## Ca2FeIrO6 in C2/m, No. 12, neutral iron vacancy, 40-atom simulation cell, with respect to the elemental phases
r2SCAN+rVV10 results
remark: not the ground state
formation energy: 4.8 eV

## ScAu3 (001) in Pmmn, No. 59, d_slab = 5.0 Å
HSE06 results
work function: 4.4 eV

## BaPtZn3 (100) in I4mm, No. 107, d_slab = 4.4 Å
PBEsol results
remark: doubtful: the cells may differ in a second way, such as a distortion that only some of them made, so their differences needn't come from the stated change
work function: 2.8 eV

## ZrTi2Ru3 in P4/mmm, (110) surface, 6.6 Å film
r²SCAN results
surface energy: 2.5 J/m2

## WRu2Zn (110) in P4/mmm, No. 123, d_slab = 6.5 Å
HSE06 results
calculated band gap: 0.0 eV

## TiRu3Al2 in P4/mmm, (101) surface, 11.4 Å film
r²SCAN results
work function: 4.2 eV

## Ga2SeTe2 in Cc, No. 9
OFR2 results
mean electron effective mass: 0.23 m_e

## La4SbP2Se in P2/m, No. 10
PBEsol results
density of states within about 0.4 eV of the Fermi level: 0.314 states/eV per atom

## Ca2LaCu4Ga2 (110) in C2/m, No. 12, d_slab = 7.8 Å
HSE06 results
calculated band gap: 0.0 eV

## SrMg2InGe in I4mm, No. 107, neutral magnesium on the indium site, 25 atoms/cell
HSE06 results
density of states within about 0.4 eV of the Fermi level: 0.224 states/eV per atom

## Mg2MnPd3 (10-10) in P-3m1, No. 164, d_slab = 7.6 Å
r²SCAN results
remark: not the ground state
work function: 3.9 eV

## CoB (110) in I4_1/amd, No. 141, d_slab = 6.2 Å
r²SCAN results
surface energy: 2.3 J/m2

## Sc4Ru3Ga (10-10) in R-3m, No. 166, d_slab = 6.5 Å
PBEsol results
work function: 3.6 eV

## Cs2CuBrCl6 (100) in I4/mmm, No. 139, d_slab = 7.5 Å
PBEsol results
ionization energy: 6.7 eV

## NaBiHf2O6 in R3, No. 146, neutral sodium on the hafnium site (site 2 of 2), 40 atoms/cell
HSE06 results
calculated widest gap near the Fermi level: 2.329 eV
calculated gap between filled and empty levels: 1.239 eV
net spin moment of the cell: 1 μB
largest spin moment on one atom: 0.221 μB

## Mg8Ag6Sn, thin (10-11)-oriented layer, roughly 13 angstroms thick, using the ordered phase's crystallographic axes, outermost silver atoms replaced by zinc
PBEsol results
density of states within about 0.2 eV of the Fermi level: 0.421 states/eV per atom

## CaGa2Al (001) in Pnma, No. 62, d_slab = 16.7 Å
PBEsol results
surface energy: 0.9 J/m2

## Ag2PbBr4 (110) in C2/m, No. 12, d_slab = 12.7 Å
PBEsol results
surface energy: 0.2 J/m2

## InNbO4 in Pnc2, No. 30
LDA results
calculated widest gap near the Fermi level: 3.292 eV
calculated gap between filled and empty levels: 3.292 eV

## Mg2WMoO6 in R3, No. 146
HSE06 results
largest spin moment on one atom: 2.385 μB

## Mg5Zr3Ta in Imm2
r2SCAN+rVV10 results
remark: doubtful: it includes the strain energy of another functional's geometry
formation energy: 0.1 eV/atom

## Sn2Se3Te in Pm, No. 6, isolated sheet, 1 ML
rVV10 results
remark: doubtful
work function: 5.6 eV

## Hf2ZrVN4 in R3m, No. 160, scandium dopant on a hafnium site (site 2 of 2), 1 out of 8
r²SCAN results
remark: doubtful: the cells may be in different spin or electronic states, so their differences needn't come from the stated change
net spin moment of the cell: 5.1 μB

## Mn5Si3-type Zr5Si3 in P63/mcm, As substituting for Si, 1 in 12
HSE06 results
density of states within about 0.4 eV of the Fermi level: 0.388 states/eV per atom

## La4AuAg2Ga in R-3m, (10-10) surface, 7.6 Å film
PET-OMat-S (machine-learned potential) results
surface energy: 0.8 J/m2

## MoPd12Au3 in P4/mmm, No. 123
WC results
density of states within about 0.4 eV of the Fermi level: 1.077 states/eV per atom

## CuHgF5 in P-1, No. 2
MN15 results
calculated gap between filled and empty levels: 3.618 eV
largest spin moment on one atom: 1.108 μB

## Y3LuS3O4 in Amm2, No. 38
r²SCAN results
hole mass (harmonic mean over directions): 0.875 m_e
energy of mixing from Y4S3O4 and Lu4S3O4 in the Amm2 structure: -2.820 meV/atom

## Ga3B2P3Sb2 in R3m, No. 160, aluminum dopant on a gallium site (next to 3 P), doped with 16.7% aluminum
r²SCAN results
lattice constant a: 3.793 Å
lattice constant c: 47.26 Å
mean distance from the doped site to its 3 nearest neighbours: 2.345 Å
change in volume per atom: 0.239 %

## Pt2NiGa in P4/mmm, No. 123, neutral platinum on the gallium site, 32 atoms/cell
mTASK results
density of states within about 0.4 eV of the Fermi level: 0.586 states/eV per atom
spin polarisation near the Fermi level: -54.97 %
net spin moment of the cell: 8.903 μB
largest spin moment on one atom: 0.880 μB

## Mn2CoO6 in P-31m
rev-vdW-DF2+SOC results
remark: doubtful: the run may have ended in a false, metastable or unconverged electronic or spin state
net magnetic moment: 0.6 μB/atom

## PtPdZn4 (100) in C2/m, No. 12, d_slab = 12.2 Å
N12 results
work function: 3.6 eV